First-principles data

B2 PdCu [Pm-3m] / HISS (remark: without LO-TO splitting) / top zone-centre optical mode 210 1/cm